First-principles data

| Compound | Symmetry | Method | Result |
|---|---|---|---|
| Ir₂NiY₂ | No. 15 | r2SCAN | ρλ product along the least favorable axis 24.1 ×10⁻¹⁶ Ω m² |
| Hf₃CTe | No. 63 | r2SCAN | optical dielectric constant (real part, 633 nm) 0.40; imaginary part of the dielectric constant at a wavelength of 633 nm 17 |
| IrTh₂Br₂ | No. 166 | r2SCAN+rVV10 | E_f -1.51 eV/atom |
| CuGeAsTe | No. 160 | HSE06 | calculated band gap with SOC 0.00 eV |
| Bi₂Mo₂O₁₃Te₂ | No. 2 | r2SCAN | Bi 6s orbital occupancy per atom 1.8; bismuth 6s band centre (filled states only, valence band top at zero) -7.81 eV; Bi 6p orbital occupancy per atom 1.2; bismuth 6p band centre (filled states only, valence band top at zero) -3.85 eV; Mo 4d orbital occupancy per atom 3.4; molybdenum 4d band centre (filled states only, valence band top at zero) -4.28 eV |
| WNaBr₆ | No. 15 | r2SCAN+U+rVV10 | mean Bader effective charge QB of Na 0.90 e; mean Bader effective charge QB of W 2.01 e; mean Bader effective charge QB of Br -0.48 e |
| C18H10O3S3 | P-1 | r2SCAN+rVV10 shifted to the HSE06 gap | long-wavelength limit of the optical refractive index n∞ 2.06; ε∞ 4.24; 589 nm refractive index 2.69; long-wavelength birefringence 0.595; birefringence (λ = 589 nm) 1.893; direct optical absorption onset E_onset at 1 μm⁻¹ 1.95 eV |
| PuCdRbSe₃ | No. 63 | r2SCAN+rVV10 | V/N 30.4 Å3/atom |